Simulation summary

CdZn2O3 (space group I-4m2); PBEsol; volume 13.1 Å³/atom
Sc5O2 (space group P-1), neutral missing Sc atom (site 3 of 3), 28-atom host supercell, Sc-rich regime; HSE06 (remark: doubtful: it includes the strain energy of another functional's geometry); formation energy 1.86 eV
Sr2Pt3PdAl4 (space group P-4m2), neutral missing Sr atom, cell size N_atoms = 30; rSCAN; density of states within about 0.4 eV of the Fermi level 0.440 states/eV per atom
LiO2Cl, isolated sheet; MS2; ionization potential 5.43 eV
Fe3PtPdNi3 (space group P4mm), neutral Ni antisite on the Fe site (next to 4 Fe, 4 Ni and 4 Pd), 32 atoms per supercell, pure elements as reference; PET-OMat-S (machine-learned potential); formation energy 0.04 eV
cryolite-type Na3FeF6; PBEsol+DMFT; largest lasting moment of a d shell in the paramagnet 4.804 μB; largest instantaneous moment of a d shell 4.822 μB
Ba6GaBiSb (space group P-6); MS-PBEl; calculated band gap 0.00 eV
Pb3SnS4 (space group R-3m), neutral Sn vacancy, 32-atom cell, from the pure elements; HSE06 (remark: doubtful: it includes the strain energy of another functional's geometry); formation energy 1.87 eV
La2PdCu3Al4 (space group C222); HSE06; density of states within about 0.4 eV of the Fermi level 0.548 states/eV per atom
AlGa3N2PSb (space group Imm2); r²SCAN; mean distance from Al to its 2 nearest neighbours 1.976 Å
CoNiIn12 (space group I4/mmm); MACE-MPA-0 (machine-learned potential); highest zone-centre vibration of the computed cell 167.5 cm⁻¹; energy of mixing from NiIn6 and CoIn6 in the P4/mmm structure -1.020 meV/atom
In4Al3As4Sb3 (space group Imm2); M05; calculated widest gap near the Fermi level 1.404 eV; calculated gap between filled and empty levels 1.404 eV